Computed values

Ti₄Mg₂CN (P3̄m1), P incorporated on the C sublattice (PC), site fraction 1/4 by PBEsol => DOS within ~0.4 eV of E_F 0.703 states/eV per atom
Ti3Nb3Ge4 (Amm2) by r2SCAN => DOS within ~0.4 eV of E_F 0.410 states/eV per atom
CdI2-type TiTe₂, Ge incorporated on the Ti sublattice (GeTi), site fraction 1/9 by HSE06+D3(BJ) => DOS within ~0.4 eV of E_F 0.301 states/eV per atom
CuAu₃ (Pm3̄m), Mn incorporated on the Cu sublattice (MnCu), 12.5% Mn substitution by r2SCAN => DOS within ~0.4 eV of E_F 0.300 states/eV per atom, spin polarisation near the Fermi level -4.58 %, net spin magnetic moment per cell 4.808 μB, highest spin moment of any atom 4.460 μB
CuNiSr₂Sb₂ (P6̄m2), Co incorporated on the Ni sublattice (CoNi), site fraction 1/4 by vdW-DF2 (remark: doubtful) => DOS within ~0.4 eV of E_F 0.476 states/eV per atom
Pd₂Fe₃ (P4/mmm) by HISS => DOS within ~0.4 eV of E_F 0.318 states/eV per atom, spin polarisation near the Fermi level -42.18 %, highest spin moment of any atom 3.547 μB
Sn₃In₅ (P4/mmm) by SOGGA11 => DOS within ~0.4 eV of E_F 0.476 states/eV per atom
PdCu₅TiY (Pmm2) by LDA => DOS within ~0.4 eV of E_F 0.604 states/eV per atom
SnCu₆O₈ (Fm3̄m), neutral Sn self-interstitial (Snᵢ), periodic cell with 30 atoms by HSE12s (remark: doubtful: the run may have ended in a false, metastable or unconverged electronic or spin state) => DOS within ~0.4 eV of E_F 0.352 states/eV per atom
La3GaO (Pm-3m) by WC => DOS within ~0.4 eV of E_F 0.688 states/eV per atom
AlWNbC (P3̄m1), Hg incorporated on the Al sublattice (HgAl), site fraction 1/8 by r2SCAN+SOC => DOS within ~0.4 eV of E_F 0.401 states/eV per atom
GaFe₂Si (P4/mmm), As incorporated on the Si sublattice (AsSi), site fraction 1/8 by r2SCAN (remark: doubtful) => DOS within ~0.4 eV of E_F 0.725 states/eV per atom, net spin magnetic moment per cell 0.000 μB, highest spin moment of any atom 0.000 μB, spin polarisation near the Fermi level -9.30 %
MoW₃ (P4/mmm) by optB88-vdW => DOS within ~0.4 eV of E_F 0.538 states/eV per atom
Sc₃YSb₄ (Cmmm), Zr incorporated on the Sc sublattice (ZrSc) (site 1 of 2), site fraction 1/12 by WC => DOS within ~0.4 eV of E_F 0.234 states/eV per atom
FeNb₄Ta₃ (P4/mmm), neutral Nb vacancy (VNb) (8-fold site), periodic cell with 32 atoms by r2SCAN => DOS within ~0.4 eV of E_F 1.071 states/eV per atom, spin polarisation near the Fermi level 1.39 %, highest spin moment of any atom 2.111 μB
CoRh₄V₄ (I4/mmm), Au incorporated on the Rh sublattice (Au_Rh), site fraction 1/12 by HSE06 => DOS within ~0.4 eV of E_F 0.566 states/eV per atom